Computed values

[Mo(C₆H₄O₂)(H₂O)₄]⁺ in aqueous solution, octahedral, quartet, ligand bound by 2 phenolic O; ligand, in any protonation state: catecholate; ωB97M-V/SMD//B3LYP-D4 with no outer waters (remark: a structure keeps a stray imaginary mode); Wiberg bond order from Mo to the ligand's phenolic O: 0.59; lowest Wiberg bond order from Mo to water: 0.28; highest Wiberg bond order from Mo to water: 0.33